First-principles data

At the Stillinger-Weber (force field) level, monoclinic CdHgTeS (Cc) shows a mixing enthalpy with respect to I-42d CdHgS$_2$ and I-42d CdHgTe$_2$ of 18.66 meV per atom.